Computed values

DFT-PBEsol gives Si3Ge2Sn in P3m1 (+1% biaxial strain in the (0001) plane, other dimensions held) a lowest zone-center optical phonon frequency (negative if imaginary) of 54.26 cm-1.
DFT-PBEsol predicts that HfNbTi<sub>2</sub>O<sub>8</sub> in Cmm2 (+1.5% shear strain between [100] and [001]) has an average distance from each atom to its closest neighbor of 1.976 Å, a minimum first-shell coordination distance d<sub>min</sub> of Hf of 2.053 Å and a maximum distance from Hf to its first-shell neighbors of 2.081 Å.
SevenNet-l3i5 (machine-learned potential) predicts that Na<sub>2</sub>LiNbO<sub>4</sub> in P-6m2 has a V/N of 13 Å3/atom.
SevenNet-l3i5 (machine-learned potential) gives gamma-MgH2 in Pbcn (+2% biaxial strain in the (001) plane) an energy relative to the unstrained structure of 2.083 meV/atom and an average in-plane stress (σ<sub>xx</sub> + σ<sub>yy</sub>)/2 (tensile > 0) of 1.621 GPa.
MACE-MPA-0+D3(BJ) (machine-learned potential) gives In<sub>2</sub>GaAlO<sub>6</sub> in P-6m2 (-1.6% uniaxial strain along [0001]) an energy relative to the unstrained structure of 1.932 meV/atom and a stress along the uniaxial loading direction (positive for tension) of -3.369 GPa.
DFT-r2SCAN predicts that Tl3NSe3 in R3m has a theoretical smallest valence-to-conduction band gap at the same k-point of 0.388 eV.
DFT-PBEsol gives TaNbC<sub>2</sub> in R-3m (at 3 GPa) a theoretical bandgap energy of 0.0 eV.
HSE06@PBE predicts that Ge<sub>2</sub>SiN<sub>4</sub> in I-42d (-2.4% biaxial strain in the (001) plane) has a theoretical smallest valence-to-conduction band gap at the same k-point of 4.344 eV.
DFT-r2SCAN gives HfTiB<sub>4</sub> in P6/mmm (+1.2% uniaxial strain along [0001]) a V/N of 9 Å3/atom.
PET-OMat-S (machine-learned potential) gives Sr<sub>2</sub>ZrSnO<sub>6</sub> in I4/m (+2% biaxial strain in the (110) plane) a V/N of 14 Å3/atom.
DFT-PBEsol gives MnAu<sub>2</sub> in I4/mmm (+3% biaxial strain in the (001) plane, other dimensions held) (remark: doubtful) a maximum distance from Mn to its first-shell neighbors of 2.945 Å.
DFT-PBEsol gives La<sub>3</sub>Pt<sub>2</sub> in R-3 a V/N of 27 Å3/atom.